1. N* adlayer on a tetragonal MoSi2(110) slab (Mo/Si termination), 1.25 nm² cell: harmonic free energies on r²SCAN+rVV10//rev-vdW-DF2 (remark: not checked against measurements; rough, and ignores reactions; a lower bound, as no denser layer was counted) equilibrium coverage (200 °C, under 10 Pa of N2) 2.4 per nm², equilibrium coverage (300 °C, under 10 Pa of N2) 2.4 per nm², equilibrium coverage (400 °C, under 10 Pa of N2) 2.4 per nm²
2. free-standing (112) slab of tetragonal (P42/nmc) Hf0.5Zr0.5O2 with 8 cation layers, indexed on a 3.6 × 3.6 × 5.2 Å cell, Hf and Zr in alternate planes, at -1.5% biaxial strain, bare: r²SCAN+rVV10 (remark: not checked against measurements) mean bond length of O bound to 2 cations (at the face with the lower vacuum level) 2.04 Å, mean Bader charge of O bound to 2 cations (at the face with the lower vacuum level) -1.27 e, mean bond length of O bound to 3 cations (at the face with the lower vacuum level) 2.11 Å, mean Bader charge of O bound to 3 cations (at the face with the lower vacuum level) -1.30 e
3. aqueous reaction of water with the Sc2O3 model cluster Sc(OH)2(H2O)-OSc(OH)2(H2O) that breaks the Sc–O bond, 3 further explicit waters, in pure water, hydrolysis: PBE0-D3(BJ)/SMD//B3LYP-D4 (remark: this method missed its lab check; includes the metal's uptake of water; the metal may hold too few waters; forms with a further bridge, which can be much lower, were left out) Gibbs energy of the reactant complex relative to the separated reactants (25 °C) -40.1 kJ/mol, Gibbs energy of the transition state relative to the separated reactants (Sc-O breaks, 25 °C) -5.1 kJ/mol, Gibbs energy of the product complex relative to the separated reactants (25 °C) -23.1 kJ/mol
4. chlorine adatom on the silicon-terminated NiSi2(111) surface: r²SCAN+rVV10//rev-vdW-DF2 (remark: the same calculation in rev-vdW-DF2 missed its lab check on binding energies) harmonic free energy of adsorption at 10 Pa (200 °C) -2.70 eV, harmonic free energy of adsorption at 10 Pa (300 °C) -2.50 eV, harmonic free energy of adsorption at 10 Pa (400 °C) -2.30 eV
5. gaseous IrOI2, name: diiodooxoiridium: ωB97M-V without VV10//ωB97X-D3(BJ) dipole moment 1.06 D
6. fcc Rh(100) with a thin SiO2 capping layer generated by melt-quench, layer of 39 atoms per nm², mean of 2 samples, 116 Å² surface cell: LAK + Boltzmann transport (remark: the same calculation in r2SCAN missed its lab check; a learned potential made the layer) diffuseness 1 - p of electron scattering (share of drift momentum lost, 0 if specular) 0.864, added resistivity times thickness per surface of a thick film 5.70 μΩ cm nm
7. diamond (carbon), Al on a lattice site, net spin 1 μB at charge 0 and 0 μB at charge -1: DD-r²SCAN (remark: such values missed their lab check) emission width at 0 K (electron capture at charge 0) 0.43 eV
8. 3-atom Ni cluster on θ-TaN(0001) with a full layer of NH in the sites of the next N, unreacted with the surface: r²SCAN+rVV10 (remark: this method missed its lab check; a much lower form may have been missed; rests on an intact structure that is metastable against reacting with the surface; the program warned about an electronic state; the slab's magnetism may be an artefact; an idealized termination) energy of the heaped or upright form less the flat-lying form -0.88 eV